Calculated properties

Calculations on the (110) surface of GdYN2 [P4/mmm] (9.8 Å film) with PET-OMat-S (machine-learned potential) yield an E<sub>surf</sub> of 0.90 J/m². Calculations on the (010) surface of ordered Sb<sub>2</sub>S<sub>1.5</sub>Te<sub>1.5</sub> [C2/m] (8.2 Å thick film) with DFT-PBE yield an E<sub>surf</sub> of 0.12 J/m².